First-principles data

PBEsol (partly with r2SCAN force constants) + T-matrix and Boltzmann transport gives Rh on Si's site in 3C-SiC (space group F-43m) (charge +1, no free-carrier scattering, 1e20 defects/cm³) (remark: the same calculation in r2SCAN missed its lab check on dopants that give free carriers; the defect's scattering is probably a little low; may not be converged in the phonon mesh; from a small supercell, whose images affect the defect strongly) a κ_ph at 300 K for a 20 nm phonon-boundary scattering length of 29.7 W/(m K), a κ_ph at 300 K for a 100 nm phonon-boundary scattering length of 64.7 W/(m K) and a κ_ph at 300 K for a 1000 nm phonon-boundary scattering length of 104 W/(m K).